First-principles data

Within derived from VASP (r2SCAN) and from the RPA on formation and cohesion (on r2SCAN's orbitals), Ru₃Si (P4/mmm) is found to have a RPA formation energy minus that of the density functional of 0.04 eV atom⁻¹.